Calculated properties

1. hydroxylated monoclinic ZrO2(001), with 7.5 bridging OH per nm², O atom (in Cl2HHfO; bonded to H and Hf, and to Zr of the surface) of the adsorbed product of the step O-HfCl3* + H2O → O-HfCl2(OH)* + HCl (earlier: HfCl4 binds at O-H and loses Cl as HCl), coverage 0.93 per nm²: r²SCAN on r²SCAN+rVV10 geometries (remark: the product may have lower forms) initial-state Bader charge of O (no core hole) -1.32 e, Bader atomic charge q(O) in the core-hole final state, hole charge counted -0.80 e, Bader electron gain ΔN of the adsorbate in response to core ionization (overestimates the transferred charge) 0.22
2. interstitial O in amorphous Ga-Zn-O with an Ga/Zn atomic ratio of 5/1, at a site where it rests at charge 0 as a peroxide ion, with O bonded to Ga at 1.98 Å, Zn at 2.02 Å, and O bonded to Ga at 1.89 Å, Zn at 2.06 Å, Fermi level at the conduction band minimum, against ½O2: r²SCAN (remark: a learned potential made the glass; not checked against measurements, and a related check on crystals missed; one site in one model) charged-state formation energy (q = -2) -1.95 eV
3. Ru_i in amorphous SrTiO$_3$, mean over cells' lowest sites: DD-PBE0 on r²SCAN geometries (remark: not checked against measurements; a learned potential made the glass) transition level ε(4+/3+) measured from the VBM 1.84 eV, transition level ε(3+/2+) measured from the VBM 2.79 eV, transition level ε(2+/+) measured from the VBM 3.34 eV, transition level ε(+/0) measured from the VBM 3.79 eV
4. 4H-SiC, Cl–P defect pair ($\mathrm{Cl_{C}}$–$\mathrm{P_{Si}}$), 4H polytype, charge -1, spin 1/2, on the hexagonal site of C and the quasi-cubic site of Si, about C1 symmetry, nucleus: Si with 4 C at 1.88 to 1.90 Å, 2.67 Å from the atom with the most spin: r²SCAN on HSE06 geometries net spin within the atom's Voronoi cell 0.063 electrons